Computed values

orthorhombic Ti-Nb-Al compound Ti2NbAl9 (0 0 1) in No. 71, 5.7-Å-thick slab; DFT-r2SCAN; E_surf 1.98 J/m²
tetragonal Zr2AuGe2 (zirconium gold germanide) in No. 127, (1 0 0)-oriented surface, 3.4-Å-thick slab; MS1 (remark: doubtful: it includes the strain energy of another functional's geometry); E_surf 1.52 J/m²
rhombohedral Mo-Pd compound MoPd3 (11-20) in No. 166, 11.0-Å-thick slab; DFT-PBEsol; E_surf 2.16 J/m²
tetragonal AgCd2GaSe4 (silver cadmium gallium selenide) in No. 121, (1 0 0)-oriented surface, 12.0-Å-thick slab; DFT-PBEsol; E_surf 0.56 J/m²
Mg2IrSi2 in P4/mbm, (100) surface, 15.5 Å film; r2SCAN+SOC; E_surf 1.75 J/m²
rhombohedral Ba2Pd6AlSb (barium palladium aluminum antimonide) in No. 166, (11-20)-oriented surface, 10.3-Å-thick slab; SevenNet-0 (machine-learned potential) (remark: doubtful: the cell's symmetry or starting geometry may have kept it from a lower structure); E_surf 0.66 J/m²
monoclinic YS2 (yttrium sulfide) in No. 14, (0 0 1)-oriented surface, 7.7-Å-thick slab; optB86b-vdW (remark: doubtful: it includes the strain energy of another functional's geometry); E_surf 0.89 J/m²
hexagonal Mg-Sc-Pt compound MgScPt (10-10) in No. 189, 6.1-Å-thick slab; HSE03 (remark: doubtful: it includes the strain energy of another functional's geometry); E_surf 1.32 J/m²
tetragonal Nb2WSi2 (niobium tungsten silicide) in No. 127, (1 0 0)-oriented surface, 9.8-Å-thick slab; DFT-PBEsol; E_surf 2.65 J/m²
monoclinic Cr-Pd compound Cr3Pd7 (1 1 0) in No. 12, 14.9-Å-thick slab; DFT-r2SCAN (remark: not the ground state); E_surf 1.76 J/m²
Sc2N in P63mc, (11-20) surface, 9.6 Å film; DFT-HSE06 (remark: doubtful: it includes the strain energy of another functional's geometry); E_surf 1.71 J/m²
trigonal Fe-Ir compound FeIr2 (11-20) in No. 164, 6.7-Å-thick slab; MACE-MPA-0 (machine-learned potential); E_surf 2.69 J/m²
orthorhombic Ti-Ta-W compound TiTaW2 (0 1 0) in No. 44, 9.0-Å-thick slab; DFT (LDA) (remark: doubtful: it includes the strain energy of another functional's geometry); E_surf 2.92 J/m²
orthorhombic KCuS (potassium copper sulfide) in No. 62, (0 0 1)-oriented surface, 12.4-Å-thick slab; DFT-PBEsol; E_surf 0.36 J/m²
rhombohedral Mg-Ni-Cu compound Mg4NiCu2 (0001) in No. 166, 14.0-Å-thick slab; HISS (remark: doubtful: it includes the strain energy of another functional's geometry); E_surf 0.82 J/m²
orthorhombic Ag2GeS4Sb (0 1 0) in No. 31, 12.0-Å-thick slab; r2SCAN+D3(BJ)-ATM; E_surf 0.29 J/m²
monoclinic NaGaAs (sodium gallium arsenide) in No. 12, (0 0 1)-oriented surface, 21.3-Å-thick slab; DFT-PBEsol; E_surf 0.23 J/m²
tetragonal Co-Ni-Cu compound CoNi2Cu (1 1 0) in No. 123, 5.2-Å-thick slab; DFT-PBEsol; E_surf 2.59 J/m²
hexagonal Ba-Pt-Zn compound BaPtZn (11-20) in No. 187, 17.5-Å-thick slab; DFT-PBEsol; E_surf 0.80 J/m²
TaNbSe8 in P422, (100) surface, 5.9 Å film; DFT-PBEsol; E_surf 0.18 J/m²
rhombohedral TiCrC (titanium chromium carbide) in No. 160, (11-20)-oriented surface, 7.4-Å-thick slab; DFT-r2SCAN; E_surf 2.97 J/m²
monoclinic Bi2Ti2O7 (bismuth titanium oxide) in No. 12, (1 1 0)-oriented surface, 11.2-Å-thick slab; DFT-r2SCAN; E_surf 0.52 J/m²
trigonal Ni-Au-Cu-Sn compound Ni2AuCuSn4 (10-10) in No. 164, 10.5-Å-thick slab; GAM (remark: doubtful: it includes the strain energy of another functional's geometry); E_surf 0.65 J/m²
orthorhombic Sc6Ru5Ge (scandium ruthenium germanide) in No. 71, (0 0 1)-oriented surface, 13.5-Å-thick slab; r2SCAN+D3(BJ)-ATM+SOC (remark: doubtful: it includes the strain energy of another functional's geometry); E_surf 2.43 J/m²
rhombohedral YO (yttrium oxide) in No. 166, (10-10)-oriented surface, 10.3-Å-thick slab; SevenNet-0 (machine-learned potential); E_surf 0.36 J/m²
tetragonal Ca-Ni-Sn compound CaNi4Sn2 (1 0 1) in No. 140, 13.6-Å-thick slab; DFT (LDA) (remark: doubtful: it includes the strain energy of another functional's geometry); E_surf 1.53 J/m²
PdNi3 in R-3m, (11-20) surface, 3.9 Å film; MEAM (force field); E_surf 1.76 J/m²
rhombohedral Sc-Rh-Ga compound Sc4Rh2Ga (0001) in No. 166, 7.3-Å-thick slab; DFT-r2SCAN; E_surf 1.09 J/m²
orthorhombic Ca-Ir-Ga-Sn compound CaIrGaSn (0 1 0) in No. 36, 10.5-Å-thick slab; DFT-HSE06 (remark: doubtful: it includes the strain energy of another functional's geometry); E_surf 0.81 J/m²
MoPt2 in Immm, (001) surface, 16.5 Å film; PET-OMat-S (machine-learned potential); E_surf 2.11 J/m²
monoclinic AgGaSTe (0 1 0) in No. 9, 12.7-Å-thick slab; MACE-MPA-0 (machine-learned potential); E_surf 0.23 J/m²
Hf2PtNiSi2 in R3m, (11-20) surface, 4.2 Å film; r2SCAN+rVV10; E_surf 2.42 J/m²